Calculated properties

r2SCAN+rVV10 run on monoclinic CrSe4Ti (P2/m) finished: volume = 21.8 Å³ per atom
r²SCAN run on Sr3Sn2Ge2 (Immm) finished: wavelength (dip in reflectance) = 720 nm, reflectance (dip in reflectance) = 27 %
r2SCAN shifted to the HSE06 gap run on Ag2O3 (Fdd2) finished: calculated onset above band gap = 0.25 eV, onset of direct absorption at 10 per μm = 2.29 eV, direct absorption at 589 nm = 2.9 per μm, efficiency of an ideal solar cell 0.5 μm thick by direct absorption = 19.2 %
r²SCAN run on orthorhombic AlIr2NiZn2Zr3 (Amm2) finished: states at the Fermi level per eV per atom of its element (Zr 4d) = 1.04, states at the Fermi level per eV per atom of its element (Ni 3d) = 0.46, states at the Fermi level per eV per atom of its element (Ir 5d) = 0.46, states at the Fermi level per eV per atom of its element (Zn 3d) = 0.014, states at the Fermi level per eV per atom of its element (Al 3p) = 0.62
r²SCAN run on orthorhombic AlNaP2S6 (Fdd2) finished: bulk modulus = 23 GPa
r2SCAN+rVV10 run on rhombohedral Br6K4Sn (R-3c) finished: field gradient Vzz (Sn) = -0.66 ×10²¹ V/m², field gradient's asymmetry (Sn) = 0.00, field gradient Vzz (Br) = 10.2 ×10²¹ V/m², field gradient's asymmetry (Br) = 0.27, quadrupole coupling size (Br) = 75.9 MHz, highest NQR line (Br) = 38.4 MHz
r²SCAN run on ScRuAgIn (F-43m) finished: nearest neighbours (Ru–In) = 2.84 Å, nearest neighbours (Sc–Ag) = 2.84 Å, nearest neighbours (Sc–Ru) = 2.84 Å
r²SCAN run on monoclinic Al11RuSr (C2/m) finished: width of hyperbolic range = 0.00 eV, mean interband ε2 from 800 to 2500 nm = 65
HSE06 run on monoclinic Ba2O2RuSe2 (C2/m) finished: calculated band gap = 1.72 eV
r²SCAN run on Mn2Ni9Zn (P4/mmm) finished: states at the Fermi level = 0.55 per eV per atom
r2SCAN + spin-orbit coupling run on NaGa(SO4)2 (C2/m) finished: valence spin splitting = 0.00 meV, valence spin splitting coefficient α = 0.00 eV Å, conduction spin splitting = 0.00 meV, conduction spin splitting coefficient α = 0.00 eV Å
r2SCAN+rVV10 run on trigonal H2O6P2Th (P-3m1) finished: quadrupole coupling size (H) = 0.119 MHz, highest NQR line (H) = 0.089 MHz, field gradient Vzz (P) = -2.41 ×10²¹ V/m², field gradient's asymmetry (P) = 0.00, field gradient Vzz (O) = 8.22 ×10²¹ V/m², field gradient's asymmetry (O) = 0.09
r²SCAN run on SrPd2SiP (I4mm) finished: absorption of a small sphere in water (400 to 700 nm) = 22 μm²/μm³, absorption of a small sphere in water (700 to 1350 nm) = 7.5 μm²/μm³
r²SCAN run on Ba3Ga2GeSi (Imm2) finished: bulk modulus = 37 GPa
r²SCAN run on monoclinic AgF4In (P21/c) finished: electron density of states mass = 0.47 m_e, effective density of conduction states at 300 K = 8.1e+18 per cm³, distance to the next conduction band = 4.28 eV, hole mass = 5.0 m_e, hole density of states mass = 6.0 m_e, effective density of valence states at 300 K = 3.7e+20 per cm³
r²SCAN run on tetragonal lithium hexafluorotitanate (P42/mnm) finished: elastic constant (C11) = 91.6 GPa, elastic constant (C12) = 53.4 GPa, elastic constant (C13) = 28.7 GPa, elastic constant (C33) = 110 GPa, elastic constant (C44) = 31.8 GPa, elastic constant (C66) = 49.1 GPa
r²SCAN run on orthorhombic InLa2Ru (Cmcm) finished: mean Bader charge (La) = 1.17 e, mean Bader charge (Ru) = -1.62 e, mean Bader charge (In) = -0.72 e
r²SCAN run on cubic Cu2NV3 (P4132) finished: mean Bader charge (V) = 1.04 e, mean Bader charge (Cu) = -0.68 e, mean Bader charge (N) = -1.74 e
r²SCAN run on monoclinic CuPd3Pt4 (C2/m) finished: mean Bader charge (Pd) = 0.11 e, mean Bader charge (Pt) = -0.19 e, mean Bader charge (Cu) = 0.44 e
r²SCAN run on Sc4HfP5 (Immm) finished: mean Bader charge (Sc) = 1.69 e, mean Bader charge (Hf) = 1.91 e, mean Bader charge (P) = -1.74 e
r²SCAN run on orthorhombic In2Mg7Rh2 (Immm) finished: width of hyperbolic range = 0.00 eV, mean interband ε2 from 800 to 2500 nm = 39
r2SCAN + spin-orbit coupling run on monoclinic GeK2Se3 (C2/m) finished: valence spin splitting = 0.00 meV, valence spin splitting coefficient α = 0.00 eV Å, conduction spin splitting = 0.00 meV, conduction spin splitting coefficient α = 0.00 eV Å
HSE06 run on C19H16ClNO2 (P-1) finished: calculated least direct gap = 3.78 eV, calculated band gap with spin-orbit coupling = 3.74 eV
r²SCAN run on monoclinic RhS2SeY4 (P2/m) finished: unscreened plasma energy of free electrons = 2.91 eV, least unscreened plasma energy over polarisations = 2.47 eV, lowest plasmon = 12.39 eV, sunlight absorbed by an opaque piece = 56 %, daylight through a 10 nm film = 43 %, width of hyperbolic range = 0.00 eV